Within r²SCAN with half a core hole, an O atom (neighbours Ga at 1.85 Å (which has 3 O), Ga at 1.88 Å (4 O), Zn at 1.92 Å (3 O); 2.8 Å from the defect) at an O vacancy (charge 0; the missing O was bonded to 2 Ga and 2 Zn; nearest metals Zn at 1.7 Å, Ga at 1.8 Å, Ga at 1.8 Å, Zn at 2.6 Å and Zn at 3.1 Å) in a-Ga-Zn-O (cation ratio Ga:Zn = 1:1) (broadening of 1 eV, energy axis shifted so the ZnO peak matches experiment) (remark: such values missed their lab check; a learned potential made the glass) is found to have an E_onset (O K-edge, σ = 0.25 Mb) of 532.29 eV, an absorption-weighted mean photon energy ⟨E⟩ at the O K edge from 528 to 548 eV of 539.15 eV, a position of the 1st of 4 absorption peaks at the O K edge of 535.0 eV, an energy of the 2nd of 4 peaks in the O K-edge XANES of 537.3 eV, an O K-edge absorption peak energy (3rd of 4 peaks) of 541.4 eV and a 4th peak energy in O K-XANES (of 4 peaks) of 545.8 eV. Within r²SCAN with half a core hole, an O atom (neighbours Zn at 1.94 Å (which has 4 O), Zn at 1.95 Å (5 O), Zn at 1.96 Å (4 O), Zn at 2.02 Å (4 O)) in a-In–Ga–Zn–O with cation ratio In:Ga:Zn = 2:1:2 (pristine structure from quench run 5, 1 eV line broadening, absolute energy scale set by the measured peak of ZnO) (remark: such values missed their lab check; a learned potential made the glass) is found to have an E_onset (O K-edge, σ = 0.25 Mb) of 532.62 eV, an absorption-weighted mean photon energy ⟨E⟩ at the O K edge from 528 to 548 eV of 538.99 eV, a position of the 1st of 3 absorption peaks at the O K edge of 535.8 eV, an energy of the 2nd of 3 peaks in the O K-edge XANES of 538.0 eV and an O K-edge absorption peak energy (3rd of 3 peaks) of 542.6 eV. Within r²SCAN with a full core hole, an O atom (neighbours Zn at 1.95 Å (which has 4 O), Zn at 1.98 Å (4 O), In at 2.09 Å (5 O), In at 2.24 Å (6 O)) in low-density non-crystalline InGaZnO4 (mass density 5.24 g/cm³) (pristine structure from quench run 6, 1 eV line broadening, absolute energy scale set by the measured peak of ZnO) (remark: such values missed their lab check; a learned potential made the glass) is found to have an E_onset (O K-edge, σ = 0.25 Mb) of 531.87 eV, an absorption-weighted mean photon energy ⟨E⟩ at the O K edge from 528 to 548 eV of 538.54 eV, a position of the 1st of 2 absorption peaks at the O K edge of 534.8 eV and an energy of the 2nd of 2 peaks in the O K-edge XANES of 538.2 eV. An O atom (neighbours In at 2.22 Å (which has 5 O), In at 2.24 Å (5 O), Ga at 2.24 Å (5 O), In at 2.30 Å (5 O); 2.42 Å from the defect) at an O vacancy (charge +2; the missing O was bonded to 2 In and 1 Ga; nearest metals In at 1.9 Å, In at 2.3 Å, Ga at 2.6 Å, Ga at 3.1 Å and In at 3.2 Å) in a-In-Ga-O (cation ratio In:Ga = 1:1) (broadening of 1 eV, energy axis shifted so the ZnO peak matches experiment) was studied in r²SCAN with a full core hole (remark: such values missed their lab check; a learned potential made the glass), where its E_onset (O K-edge, σ = 0.25 Mb) equals 531.21 eV, its absorption-weighted mean photon energy ⟨E⟩ at the O K edge from 528 to 548 eV equals 537.88 eV, its position of the 1st of 2 absorption peaks at the O K edge equals 532.4 eV and its energy of the 2nd of 2 peaks in the O K-edge XANES equals 535.6 eV. Within r²SCAN with half a core hole, an O atom (neighbours Zn at 1.95 Å (which has 4 O), In at 2.05 Å (5 O), In at 2.06 Å (6 O)) in amorphous In-Ga-Zn oxide (In:Ga:Zn = 3:1:2) (defect-free, quenched sample 7, 1 eV broadening, energy scale calibrated to ZnO's measured peak) (remark: such values missed their lab check; a learned potential made the glass) is found to have an E_onset (O K-edge, σ = 0.25 Mb) of 531.42 eV, an absorption-weighted mean photon energy ⟨E⟩ at the O K edge from 528 to 548 eV of 538.50 eV, a position of the 1st of 3 absorption peaks at the O K edge of 533.8 eV, an energy of the 2nd of 3 peaks in the O K-edge XANES of 536.7 eV and an O K-edge absorption peak energy (3rd of 3 peaks) of 542.9 eV. An O atom (neighbours Ga at 1.80 Å (which has 3 O), Zn at 2.06 Å (4 O), Zn at 2.11 Å (4 O), Zn at 2.16 Å (4 O); 2.41 Å from the defect) at an O vacancy (charge +2; the missing O was bonded to 2 Ga and 1 Zn; nearest metals Ga at 1.9 Å, Zn at 2.2 Å, Zn at 3.3 Å, Zn at 3.5 Å and Zn at 3.5 Å) in a-Ga-Zn-O (cation ratio Ga:Zn = 1:5) (broadening of 1 eV, energy axis shifted so the ZnO peak matches experiment) was studied in LAK with a full core hole on r²SCAN geometries (remark: such values missed their lab check; a learned potential made the glass; includes a lasting rearrangement of the glass), where its E_onset (O K-edge, σ = 0.25 Mb) equals 530.91 eV, its absorption-weighted mean photon energy ⟨E⟩ at the O K edge from 528 to 548 eV equals 538.44 eV, its position of the 1st of 5 absorption peaks at the O K edge equals 532.7 eV, its energy of the 2nd of 5 peaks in the O K-edge XANES equals 535.2 eV, its O K-edge absorption peak energy (3rd of 5 peaks) equals 538.2 eV and its 4th peak energy in O K-XANES (of 5 peaks) equals 541.0 eV. The mean spectrum of 56 random O atoms in amorphous In2O3 (defect-free, 1 eV broadening, energy scale calibrated to ZnO's measured peak) was studied in r²SCAN with a full core hole (remark: such values missed their lab check; a learned potential made the glass), where its E_onset (O K-edge, σ = 0.25 Mb) equals 531.50 eV, its absorption-weighted mean photon energy ⟨E⟩ at the O K edge from 528 to 548 eV equals 538.23 eV, its position of the 1st of 2 absorption peaks at the O K edge equals 533.4 eV and its energy of the 2nd of 2 peaks in the O K-edge XANES equals 537.9 eV. Within LAK with a full core hole on r²SCAN geometries, an O atom (neighbours Ga at 1.84 Å (which has 4 O), Ga at 1.85 Å (4 O), Ga at 2.02 Å (4 O)) in a-Ga-Zn-O (cation ratio Ga:Zn = 5:1) (pristine structure from quench run 5, 1 eV line broadening, absolute energy scale set by the measured peak of ZnO) (remark: such values missed their lab check; a learned potential made the glass) is found to have an E_onset (O K-edge, σ = 0.25 Mb) of 532.56 eV, an absorption-weighted mean photon energy ⟨E⟩ at the O K edge from 528 to 548 eV of 538.69 eV, a position of the 1st of 3 absorption peaks at the O K edge of 534.0 eV, an energy of the 2nd of 3 peaks in the O K-edge XANES of 536.8 eV and an O K-edge absorption peak energy (3rd of 3 peaks) of 538.9 eV. An O atom (neighbours In at 2.07 Å (which has 4 O), In at 2.15 Å (6 O), In at 2.24 Å (6 O), In at 2.30 Å (6 O)) in a-In-Zn-O (cation ratio In:Zn = 2:1) (pristine structure from quench run 3, 1 eV line broadening, absolute energy scale set by the measured peak of ZnO) was studied in r²SCAN with a full core hole (remark: such values missed their lab check; a learned potential made the glass), where its E_onset (O K-edge, σ = 0.25 Mb) equals 531.34 eV, its absorption-weighted mean photon energy ⟨E⟩ at the O K edge from 528 to 548 eV equals 538.29 eV, its position of the 1st of 3 absorption peaks at the O K edge equals 533.9 eV, its energy of the 2nd of 3 peaks in the O K-edge XANES equals 538.8 eV and its O K-edge absorption peak energy (3rd of 3 peaks) equals 540.8 eV. Within r²SCAN with half a core hole, an O atom (neighbours In at 2.16 Å (which has 5 O), In at 2.16 Å (5 O), In at 2.26 Å (5 O), In at 2.27 Å (6 O); 2.71 Å from the defect) at an O vacancy (charge +2; the missing O was bonded to 3 In; nearest metals In at 2.1 Å, In at 2.3 Å, In at 2.4 Å, In at 3.0 Å and In at 3.2 Å) in a-In–Ga–Zn–O with cation ratio In:Ga:Zn = 5:1:6 (broadening of 1 eV, energy axis shifted so the ZnO peak matches experiment) (remark: such values missed their lab check; a learned potential made the glass) is found to have an E_onset (O K-edge, σ = 0.25 Mb) of 530.57 eV, an absorption-weighted mean photon energy ⟨E⟩ at the O K edge from 528 to 548 eV of 538.03 eV, a position of the 1st of 2 absorption peaks at the O K edge of 534.4 eV and an energy of the 2nd of 2 peaks in the O K-edge XANES of 537.3 eV. An O atom (neighbours Zn at 1.98 Å (which has 4 O), Zn at 1.99 Å (4 O), Zn at 2.04 Å (4 O), In at 2.24 Å (5 O)) in a-In-Zn-O (cation ratio In:Zn = 1:1) (pristine structure from quench run 7, 1 eV line broadening, absolute energy scale set by the measured peak of ZnO) was studied in LAK with a full core hole on r²SCAN geometries (remark: such values missed their lab check; a learned potential made the glass), where its E_onset (O K-edge, σ = 0.25 Mb) equals 531.88 eV, its absorption-weighted mean photon energy ⟨E⟩ at the O K edge from 528 to 548 eV equals 538.39 eV, its position of the 1st of 3 absorption peaks at the O K edge equals 533.5 eV, its energy of the 2nd of 3 peaks in the O K-edge XANES equals 536.9 eV and its O K-edge absorption peak energy (3rd of 3 peaks) equals 545.0 eV. Within r²SCAN with half a core hole, an O atom (of a hydroxyl; neighbours In at 2.14 Å (which has 5 O), In at 2.37 Å (6 O), In at 2.43 Å (5 O); H at 0.986 Å; 0.99 Å from the defect) at interstitial H (charge +1; as a hydroxyl; nearest metals In at 2.5 Å, In at 2.6 Å, In at 2.8 Å, In at 2.9 Å and Ga at 3.1 Å) in a-In–Ga–Zn–O with cation ratio In:Ga:Zn = 2:3:1 (broadening of 1 eV, energy axis shifted so the ZnO peak matches experiment) (remark: such values missed their lab check; a learned potential made the glass) is found to have an E_onset (O K-edge, σ = 0.25 Mb) of 533.09 eV, an absorption-weighted mean photon energy ⟨E⟩ at the O K edge from 528 to 548 eV of 539.50 eV, a position of the 1st of 2 absorption peaks at the O K edge of 534.6 eV and an energy of the 2nd of 2 peaks in the O K-edge XANES of 538.5 eV. Within LAK with a full core hole on r²SCAN geometries, an O atom (neighbours Ga at 1.87 Å (which has 4 O), Ga at 1.91 Å (4 O), Zn at 2.02 Å (4 O)) in a-Ga-Zn-O (cation ratio Ga:Zn = 2:1) (pristine structure from quench run 8, 1 eV line broadening, absolute energy scale set by the measured peak of ZnO) (remark: such values missed their lab check; a learned potential made the glass) is found to have an E_onset (O K-edge, σ = 0.25 Mb) of 532.21 eV, an absorption-weighted mean photon energy ⟨E⟩ at the O K edge from 528 to 548 eV of 538.42 eV and a photon energy hν of the single maximum in the O K-edge photoabsorption cross-section of 533.9 eV. A hydroxyl's O at interstitial H (charge +1) in amorphous In-Ga-Zn oxide (In:Ga:Zn = 1:2:1) was studied in r²SCAN with a full core hole (remark: such values missed their lab check; a learned potential made the glass; some sites include a lasting rearrangement of the glass), where its O K-edge absorption onset averaged over the 3 sites bonded to 2 In and 1 Zn (0.25 Mb threshold, 1 eV broadening, calibrated to the measured ZnO peak) equals 533.53 eV, its O K-edge absorption onset averaged over the 5 sites bonded to 1 In and 1 Ga (0.25 Mb threshold, 1 eV broadening, calibrated to the measured ZnO peak) equals 533.70 eV, its arithmetic mean of the oxygen K-edge onsets of the 3 sites with bonds to 1 indium, 1 gallium and 1 zinc atoms (defined at 0.25 Mb, 1 eV spectral broadening, energy axis calibrated with the measured ZnO peak) equals 533.91 eV, its centre of gravity of the oxygen K-edge absorption spectrum over 528–548 eV, with 1 eV broadening and calibration to the measured peak of ZnO, averaged across 32 sites equals 539.46 eV, its O K-edge XANES centroid energy (min. of 32 sites, range 528–548 eV, broadening 1 eV, calibrated to the expt. ZnO peak) equals 539.03 eV and its spectral centre of mass of the O K-edge absorption (528 to 548 eV, 1 eV smearing, calibrated using the measured peak of ZnO, maximum among 32 sites) equals 540.01 eV. Within LAK with a full core hole on r²SCAN geometries, an O atom (neighbours In at 2.15 Å (which has 5 O), In at 2.17 Å (6 O), In at 2.20 Å (6 O), In at 2.24 Å (6 O)) in a-In–Ga–Zn–O with cation ratio In:Ga:Zn = 10:1:1 (pristine structure from quench run 7, 1 eV line broadening, absolute energy scale set by the measured peak of ZnO) (remark: such values missed their lab check; a learned potential made the glass) is found to have an E_onset (O K-edge, σ = 0.25 Mb) of 531.47 eV, an absorption-weighted mean photon energy ⟨E⟩ at the O K edge from 528 to 548 eV of 538.31 eV, a position of the 1st of 3 absorption peaks at the O K edge of 533.3 eV, an energy of the 2nd of 3 peaks in the O K-edge XANES of 535.8 eV and an O K-edge absorption peak energy (3rd of 3 peaks) of 538.2 eV. Within LAK with a full core hole on r²SCAN geometries, an O atom (neighbours In at 2.14 Å (which has 6 O), In at 2.20 Å (6 O), In at 2.20 Å (5 O), In at 2.24 Å (6 O)) in amorphous In-Ga-Zn oxide (In:Ga:Zn = 3:1:1) (defect-free, quenched sample 6, 1 eV broadening, energy scale calibrated to ZnO's measured peak) (remark: such values missed their lab check; a learned potential made the glass) is found to have an E_onset (O K-edge, σ = 0.25 Mb) of 531.85 eV, an absorption-weighted mean photon energy ⟨E⟩ at the O K edge from 528 to 548 eV of 537.91 eV, a position of the 1st of 3 absorption peaks at the O K edge of 533.6 eV, an energy of the 2nd of 3 peaks in the O K-edge XANES of 536.3 eV and an O K-edge absorption peak energy (3rd of 3 peaks) of 538.6 eV. An O atom (neighbours Ga at 1.86 Å (which has 4 O), Ga at 1.87 Å (4 O), In at 2.17 Å (6 O)) in amorphous In-Ga-Zn oxide (In:Ga:Zn = 2:2:1) (defect-free, quenched sample 8, 1 eV broadening, energy scale calibrated to ZnO's measured peak) was studied in r²SCAN with half a core hole (remark: such values missed their lab check; a learned potential made the glass), where its E_onset (O K-edge, σ = 0.25 Mb) equals 532.16 eV, its absorption-weighted mean photon energy ⟨E⟩ at the O K edge from 528 to 548 eV equals 538.98 eV, its position of the 1st of 2 absorption peaks at the O K edge equals 535.7 eV and its energy of the 2nd of 2 peaks in the O K-edge XANES equals 538.8 eV. Within LAK with a full core hole on r²SCAN geometries, an O atom (of a hydroxyl; neighbours In at 2.09 Å (which has 7 O), In at 2.19 Å (6 O), In at 2.36 Å (6 O); H at 1.006 Å; 1.01 Å from the defect) at interstitial H (charge +1; as a hydroxyl; nearest metals In at 2.3 Å, In at 2.5 Å, In at 2.8 Å, In at 2.8 Å and In at 2.8 Å) in a-In-Ga-O (cation ratio In:Ga = 2:1) (broadening of 1 eV, energy axis shifted so the ZnO peak matches experiment) (remark: such values missed their lab check; a learned potential made the glass) is found to have an E_onset (O K-edge, σ = 0.25 Mb) of 533.30 eV, an absorption-weighted mean photon energy ⟨E⟩ at the O K edge from 528 to 548 eV of 539.82 eV, a position of the 1st of 3 absorption peaks at the O K edge of 534.7 eV, an energy of the 2nd of 3 peaks in the O K-edge XANES of 539.1 eV and an O K-edge absorption peak energy (3rd of 3 peaks) of 540.8 eV. An O atom (neighbours Ga at 1.85 Å (which has 5 O), Ga at 1.93 Å (5 O), In at 2.18 Å (5 O)) in a-In-Ga-O (cation ratio In:Ga = 1:2) (pristine structure from quench run 1, 1 eV line broadening, absolute energy scale set by the measured peak of ZnO) was studied in r²SCAN with a full core hole (remark: such values missed their lab check; a learned potential made the glass), where its E_onset (O K-edge, σ = 0.25 Mb) equals 532.33 eV, its absorption-weighted mean photon energy ⟨E⟩ at the O K edge from 528 to 548 eV equals 538.69 eV, its position of the 1st of 3 absorption peaks at the O K edge equals 535.1 eV, its energy of the 2nd of 3 peaks in the O K-edge XANES equals 540.2 eV and its O K-edge absorption peak energy (3rd of 3 peaks) equals 545.7 eV. Within r²SCAN with half a core hole, an O atom (neighbours Ga at 1.87 Å (which has 4 O), Zn at 1.92 Å (4 O), In at 2.21 Å (6 O)) in amorphous In-Ga-Zn oxide (In:Ga:Zn = 1:4:1) (defect-free, quenched sample 1, 1 eV broadening, energy scale calibrated to ZnO's measured peak) (remark: such values missed their lab check; a learned potential made the glass) is found to have an E_onset (O K-edge, σ = 0.25 Mb) of 531.85 eV, an absorption-weighted mean photon energy ⟨E⟩ at the O K edge from 528 to 548 eV of 538.66 eV, a position of the 1st of 3 absorption peaks at the O K edge of 534.2 eV, an energy of the 2nd of 3 peaks in the O K-edge XANES of 537.5 eV and an O K-edge absorption peak energy (3rd of 3 peaks) of 542.7 eV. Within LAK with a full core hole on r²SCAN geometries, an O atom (neighbours Zn at 1.88 Å (which has 4 O), Zn at 1.89 Å (3 O), Zn at 1.91 Å (4 O); 3.21 Å from the defect) at an O vacancy (charge 0; the missing O was bonded to 1 Ga and 3 Zn; nearest metals Zn at 1.6 Å, Zn at 1.7 Å, Ga at 1.8 Å, Zn at 2.3 Å and Zn at 3.5 Å) in a-Ga-Zn-O (cation ratio Ga:Zn = 1:2) (broadening of 1 eV, energy axis shifted so the ZnO peak matches experiment) (remark: such values missed their lab check; a learned potential made the glass) is found to have an E_onset (O K-edge, σ = 0.25 Mb) of 531.53 eV, an absorption-weighted mean photon energy ⟨E⟩ at the O K edge from 528 to 548 eV of 538.62 eV, a position of the 1st of 4 absorption peaks at the O K edge of 533.0 eV, an energy of the 2nd of 4 peaks in the O K-edge XANES of 536.4 eV, an O K-edge absorption peak energy (3rd of 4 peaks) of 539.1 eV and a 4th peak energy in O K-XANES (of 4 peaks) of 542.3 eV. Within r²SCAN with a full core hole, an O atom (neighbours Ga at 1.87 Å (which has 4 O), Ga at 1.94 Å (4 O), Zn at 2.02 Å (4 O), In at 2.28 Å (6 O)) in a-In–Ga–Zn–O with cation ratio In:Ga:Zn = 1:3:6 (pristine structure from quench run 6, 1 eV line broadening, absolute energy scale set by the measured peak of ZnO) (remark: such values missed their lab check; a learned potential made the glass) is found to have an E_onset (O K-edge, σ = 0.25 Mb) of 532.84 eV, an absorption-weighted mean photon energy ⟨E⟩ at the O K edge from 528 to 548 eV of 538.76 eV, a position of the 1st of 2 absorption peaks at the O K edge of 534.5 eV and an energy of the 2nd of 2 peaks in the O K-edge XANES of 538.0 eV. An O atom (of a hydroxyl; neighbours Ga at 1.95 Å (which has 4 O), In at 2.20 Å (5 O), In at 2.35 Å (6 O); H at 0.990 Å; 0.99 Å from the defect) at interstitial H (charge +1; as a hydroxyl; nearest metals Ga at 2.4 Å, In at 2.5 Å, In at 2.8 Å, In at 2.9 Å and In at 3.0 Å) in a-In–Ga–Zn–O with cation ratio In:Ga:Zn = 3:2:1 (broadening of 1 eV, energy axis shifted so the ZnO peak matches experiment) was studied in r²SCAN with half a core hole (remark: such values missed their lab check; a learned potential made the glass), where its E_onset (O K-edge, σ = 0.25 Mb) equals 533.86 eV, its absorption-weighted mean photon energy ⟨E⟩ at the O K edge from 528 to 548 eV equals 540.31 eV and its photon energy hν of the single maximum in the O K-edge photoabsorption cross-section equals 539.9 eV. An O atom (neighbours Ga at 1.84 Å (which has 4 O), Zn at 1.90 Å (4 O), Zn at 1.91 Å (4 O); 3.25 Å from the defect) at an O vacancy (charge 0; the missing O was bonded to 2 In and 1 Ga; nearest metals In at 1.3 Å, In at 1.8 Å, Ga at 2.9 Å, Zn at 3.3 Å and Zn at 3.5 Å) in a-In–Ga–Zn–O with cation ratio In:Ga:Zn = 1:3:2 (broadening of 1 eV, energy axis shifted so the ZnO peak matches experiment) was studied in LAK with a full core hole on r²SCAN geometries (remark: such values missed their lab check; a learned potential made the glass), where its E_onset (O K-edge, σ = 0.25 Mb) equals 532.53 eV, its absorption-weighted mean photon energy ⟨E⟩ at the O K edge from 528 to 548 eV equals 538.73 eV, its position of the 1st of 3 absorption peaks at the O K edge equals 535.0 eV, its energy of the 2nd of 3 peaks in the O K-edge XANES equals 537.8 eV and its O K-edge absorption peak energy (3rd of 3 peaks) equals 543.5 eV. Within LAK with a full core hole on r²SCAN geometries, an O atom (neighbours Ga at 1.86 Å (which has 4 O), Ga at 1.89 Å (4 O), Ga at 1.95 Å (5 O)) in amorphous In-Ga oxide (In:Ga = 1:5) (defect-free, quenched sample 7, 1 eV broadening, energy scale calibrated to ZnO's measured peak) (remark: such values missed their lab check; a learned potential made the glass) is found to have an E_onset (O K-edge, σ = 0.25 Mb) of 532.89 eV, an absorption-weighted mean photon energy ⟨E⟩ at the O K edge from 528 to 548 eV of 538.71 eV, a position of the 1st of 3 absorption peaks at the O K edge of 534.4 eV, an energy of the 2nd of 3 peaks in the O K-edge XANES of 536.0 eV and an O K-edge absorption peak energy (3rd of 3 peaks) of 540.2 eV. Within r²SCAN with a full core hole, an O atom (neighbours Zn at 1.96 Å (which has 4 O), Zn at 1.98 Å (4 O), In at 2.08 Å (5 O), In at 2.51 Å (6 O)) in a-In–Ga–Zn–O with cation ratio In:Ga:Zn = 2:1:3 (pristine structure from quench run 2, 1 eV line broadening, absolute energy scale set by the measured peak of ZnO) (remark: such values missed their lab check; a learned potential made the glass) is found to have an E_onset (O K-edge, σ = 0.25 Mb) of 531.46 eV, an absorption-weighted mean photon energy ⟨E⟩ at the O K edge from 528 to 548 eV of 538.32 eV, a position of the 1st of 3 absorption peaks at the O K edge of 533.3 eV, an energy of the 2nd of 3 peaks in the O K-edge XANES of 538.5 eV and an O K-edge absorption peak energy (3rd of 3 peaks) of 546.5 eV. An O atom (neighbours Ga at 1.81 Å (which has 4 O), In at 2.09 Å (5 O), In at 2.13 Å (6 O)) in a-In-Ga-O (cation ratio In:Ga = 3:1) (pristine structure from quench run 5, 1 eV line broadening, absolute energy scale set by the measured peak of ZnO) was studied in r²SCAN with a full core hole (remark: such values missed their lab check; a learned potential made the glass), where its E_onset (O K-edge, σ = 0.25 Mb) equals 532.22 eV, its absorption-weighted mean photon energy ⟨E⟩ at the O K edge from 528 to 548 eV equals 538.38 eV, its position of the 1st of 3 absorption peaks at the O K edge equals 533.7 eV, its energy of the 2nd of 3 peaks in the O K-edge XANES equals 537.8 eV and its O K-edge absorption peak energy (3rd of 3 peaks) equals 540.6 eV. Within r²SCAN with a full core hole, an O atom (neighbours Ga at 1.86 Å (which has 4 O), Zn at 1.94 Å (4 O), Zn at 2.01 Å (4 O), In at 2.32 Å (6 O)) in a-In–Ga–Zn–O with cation ratio In:Ga:Zn = 1:1:2 (pristine structure from quench run 7, 1 eV line broadening, absolute energy scale set by the measured peak of ZnO) (remark: such values missed their lab check; a learned potential made the glass) is found to have an E_onset (O K-edge, σ = 0.25 Mb) of 532.83 eV, an absorption-weighted mean photon energy ⟨E⟩ at the O K edge from 528 to 548 eV of 538.47 eV, a position of the 1st of 2 absorption peaks at the O K edge of 534.8 eV and an energy of the 2nd of 2 peaks in the O K-edge XANES of 537.7 eV. An O atom (neighbours Zn at 2.00 Å (which has 4 O), Zn at 2.09 Å (4 O), In at 2.11 Å (5 O), In at 2.20 Å (6 O)) in a-In–Ga–Zn–O with cation ratio In:Ga:Zn = 1:1:4 (pristine structure from quench run 6, 1 eV line broadening, absolute energy scale set by the measured peak of ZnO) was studied in r²SCAN with half a core hole (remark: such values missed their lab check; a learned potential made the glass), where its E_onset (O K-edge, σ = 0.25 Mb) equals 531.60 eV, its absorption-weighted mean photon energy ⟨E⟩ at the O K edge from 528 to 548 eV equals 538.54 eV, its position of the 1st of 4 absorption peaks at the O K edge equals 533.3 eV, its energy of the 2nd of 4 peaks in the O K-edge XANES equals 535.7 eV, its O K-edge absorption peak energy (3rd of 4 peaks) equals 538.2 eV and its 4th peak energy in O K-XANES (of 4 peaks) equals 540.3 eV. Within LAK with a full core hole on r²SCAN geometries, an O atom (neighbours Zn at 1.92 Å (which has 4 O), Zn at 1.95 Å (3 O), Zn at 1.98 Å (4 O), Zn at 2.05 Å (4 O); 2.71 Å from the defect) at an O vacancy (charge 0; the missing O was bonded to 1 In and 3 Zn; nearest metals Zn at 1.5 Å, Zn at 1.5 Å, In at 2.1 Å, Zn at 2.5 Å and Zn at 3.0 Å) in a-In-Zn-O (cation ratio In:Zn = 1:3) (broadening of 1 eV, energy axis shifted so the ZnO peak matches experiment) (remark: such values missed their lab check; a learned potential made the glass; it may ionize in a larger cell) is found to have an E_onset (O K-edge, σ = 0.25 Mb) of 531.74 eV, an absorption-weighted mean photon energy ⟨E⟩ at the O K edge from 528 to 548 eV of 538.47 eV, a position of the 1st of 3 absorption peaks at the O K edge of 534.2 eV, an energy of the 2nd of 3 peaks in the O K-edge XANES of 535.3 eV and an O K-edge absorption peak energy (3rd of 3 peaks) of 545.1 eV. Within r²SCAN with a full core hole, an O atom (neighbours Zn at 1.89 Å (which has 4 O), Zn at 1.96 Å (4 O), Zn at 2.00 Å (5 O), Zn at 2.18 Å (5 O)) in a-In-Zn-O (cation ratio In:Zn = 1:5) (pristine structure from quench run 4, 1 eV line broadening, absolute energy scale set by the measured peak of ZnO) (remark: such values missed their lab check; a learned potential made the glass) is found to have an E_onset (O K-edge, σ = 0.25 Mb) of 531.99 eV, an absorption-weighted mean photon energy ⟨E⟩ at the O K edge from 528 to 548 eV of 538.58 eV, a position of the 1st of 3 absorption peaks at the O K edge of 535.4 eV, an energy of the 2nd of 3 peaks in the O K-edge XANES of 538.4 eV and an O K-edge absorption peak energy (3rd of 3 peaks) of 543.9 eV.